Calculated properties

NiTe (R-3m, #166) by HSE06 -> calculated energy band gap 0.00 eV